DFT results

hexagonal Ba2Zn2SiSn (space group P-6m2, no. 187)
functional: PET-OMAD-S (machine-learned potential)
bulk modulus: 41 GPa

monoclinic PdCo3SiGe3 (space group Cm, no. 8)
functional: GAM
density of states within about 0.2 eV of the Fermi level: 0.580 states/eV per atom

B2 ScZn (space group Pm-3m, no. 221), (110) facet, 7.0 Å film
functional: DFT-LDA
surface energy: 1.55 J/m²

orthorhombic MgInBr3 (space group Pnma, no. 62), (001) facet, 7.6 Å film
functional: HSE06@PBE
ionization energy: 6.61 eV

BaSrZrS2Te2 (space group Cmcm)
functional: N12
volume: 29.6 Å³ per atom

Si (space group Ia-3), Mo substituting for Si, 1 in 64
functional: r²SCAN+rVV10
substitution energy: 1.89 eV

rhombohedral ordered HgSe0.5Te0.5 (space group R3m, no. 160), Cd dopant on a Hg site (Cd_Hg) (next to 4 Te), 1 in 16
functional: SOGGA
remark: doubtful: it includes the strain energy of another functional's geometry
substitution energy: -0.39 eV

chalcopyrite cadmium tin arsenide, Bi dopant on a Cd site (Bi_Cd), 1 in 8
functional: vdW-DF-cx
remark: doubtful: it includes the strain energy of another functional's geometry
substitution energy: 1.43 eV

tetragonal SrCa2Au3 (space group P4/mmm, no. 123), (110) facet, 5.1 Å film
functional: PET-MAD-S 1.6 (machine-learned potential)
surface energy: 0.65 J/m²

Rb3FeO3 (space group C2/m)
functional: vdW-DF-cx
largest spin moment on one atom: 3.617 μB

YAg9Bi2 (space group P-1)
functional: DFT (r2SCAN)
density of states within about 0.4 eV of the Fermi level: 0.412 states/eV per atom

cubic PtZn3 (space group Pm-3m, no. 221), neutral interstitial O (O_i), 32-atom cell
functional: DFT (r2SCAN)
remark: doubtful
density of states within about 0.4 eV of the Fermi level: 0.235 states/eV per atom

VGa3 (space group I4/mmm), (100) surface, 7.4 Å film
functional: hybrid DFT (HSE06)
work function: 4.48 eV

triclinic Be4Sn4P6BiSb (space group P1, no. 1)
functional: hybrid DFT (HSE06)
energy of mixing from Be2Sn2P3Sb and Be2Sn2P3Bi in the C2 structure: 0.547 meV/atom

monoclinic La2Ni2Ga (space group C2/c, no. 15), (010) facet, 8.2 Å film
functional: EV93
work function: 2.60 eV

rhombohedral SnGeSeTe (space group R3m, no. 160)
functional: DFT-LDA
remark: doubtful: it includes the strain energy of another functional's geometry
formation energy: -0.22 eV per atom

hexagonal TiCo6P4 (space group P-6m2, no. 187)
functional: DFT (r2SCAN)
density of states within about 0.4 eV of the Fermi level: 0.758 states/eV per atom

Ti10Al3Sb3 (space group P-62m), neutral Ar interstitial, 32-atom cell
functional: hybrid DFT (HSE06)
density of states within about 0.4 eV of the Fermi level: 0.459 states/eV per atom

monoclinic Hf2NbTe6 (space group C2/m, no. 12), ultrathin sheet, 2 layers
functional: HISS
theoretical band gap: 0.00 eV

monoclinic HfPt2NiSi4 (space group Pm, no. 6), neutral Hf vacancy (V_Hf), 32-atom cell, from the pure elements
functional: DFT (r2SCAN)
formation energy: 1.96 eV

orthorhombic ordered Zr2.5Ti0.5O4 (space group Cmmm, no. 65)
functional: DFT (PBEsol)
density of states within about 0.4 eV of the Fermi level: 0.288 states/eV per atom
energy of mixing from Ti3O4 and Zr3O4 in the I4/mmm structure: 13.62 meV/atom

tetragonal YScSi (space group I4/mmm, no. 139)
functional: PET-OMat-S (machine-learned potential)
volume: 22.8 Å³ per atom

rhombohedral Ti6Ni7 (space group R-3m, no. 166), (10-11) facet, 4.0 Å film
functional: DFT (r2SCAN)
work function: 4.07 eV

cubic TbCu4In (space group F-43m, no. 216)
functional: DFT (r2SCAN)
density of states within about 0.4 eV of the Fermi level: 0.280 states/eV per atom
spin polarisation near the Fermi level: -41.07 %
largest spin moment on one atom: 6.002 μB

orthorhombic CdP2 (cadmium diphosphide) (space group Pna2_1, no. 33), Fe dopant on a Cd site (Fe_Cd), 12.5% Fe
functional: hybrid DFT (HSE06)
lattice constant a: 9.880 Å
lattice constant b: 5.407 Å
lattice constant c: 5.180 Å
mean distance from the doped site to its 4 nearest neighbours: 2.472 Å
change in volume per atom: -1.711 %

tetragonal RhNbO4 (space group I4_1md, no. 109), (110) facet, 11.9 Å film
functional: mBEEF
electron affinity: 5.94 eV

hexagonal LiBaBi (space group P6_3/mmc, no. 194), Sb dopant on a Bi site (Sb_Bi), 1 in 8
functional: DFT (PBEsol)
substitution energy: -0.27 eV

monoclinic Zn6S4SeTe (space group Cm, no. 8)
functional: DD-RSH-CAM
theoretical widest gap near the Fermi level: 2.462 eV
theoretical gap between filled and empty levels: 2.462 eV

Mg2SeTe (space group I-42d), (110) surface, 13.1 Å film
functional: MS-B86bl
electron affinity: 2.85 eV

Ga4TeSeS2, ultrathin sheet
functional: HSEsol
theoretical widest gap near the Fermi level: 2.270 eV
theoretical gap between filled and empty levels: 2.270 eV

tetragonal ZrTaSi (space group P4/nmm, no. 129)
functional: rev-vdW-DF2
density of states within about 0.4 eV of the Fermi level: 0.445 states/eV per atom

half-Heusler GdNiSb, Zr dopant on a Gd site (Zr_Gd), 1 in 8
functional: HLE16
theoretical gap between filled and empty levels: 0.000 eV